Calculated properties

cubic Cu [#225], B_i–B_i defect pair, 108-site supercell, B–B distance 4.29 Å, no shared host neighbors, each B coordinated by 6 Cu | DFT-r2SCAN | relaxation volume difference ΔΩ_rel (pair minus sum of isolated defects) -0.1 Å^3 | maximum displacement d_max of the host atoms 0.19 Å | B Bader charge -0.25 e | shortest boron-copper distance 1.94 Å